HSE06 on r2SCAN+rVV10 geometries gives a free-standing (100) slab of polar orthorhombic (Pca21) Hf0.5Zr0.5O2 with 6 cation layers (polarization along the c axis, alternating Hf/Zr layers, coverage of 2 HCl per 26 Å² on each surface) (remark: not checked against measurements; sensitive to the arrangement of H; the k-mesh can miss a band edge) an ionisation energy (polarization's positive face) of 8.35 eV, an ionisation energy (polarization's negative face) of 8.59 eV, an electron affinity (polarization's positive face) of 3.82 eV, an electron affinity (polarization's negative face) of 4.07 eV and a calculated band gap (counting any surface states) of 4.5 eV.
r2SCAN+rVV10 gives a free-standing (010) film of 6 cation layers cut from polar orthorhombic (Pca21) HfO2 (polar axis c, with 1 × (O replaced by NH) on each face per 26 Å² cell) (remark: not checked against measurements; sensitive to the arrangement of H; the k-mesh can miss a band edge) an ionisation energy (mean of both faces) of 5.80 eV, an electron affinity (mean of both faces) of 2.51 eV and a calculated band gap (counting any surface states) of 3.3 eV.
one-shot HSE06 on r2SCAN+rVV10 orbitals and geometries predicts that a slab model of the monoclinic ZrO2 (-111) surface (P21/c, free-standing, 5 cation layers) (44 Å² surface cell, 1 NH3 added to each of the top and bottom faces) (remark: not checked against measurements; sensitive to the arrangement of H; the k-mesh can miss a band edge) has an ionisation energy (mean of both faces) of 6.28 eV, an electron affinity (mean of both faces) of 0.99 eV and a calculated band gap (counting any surface states) of 5.3 eV.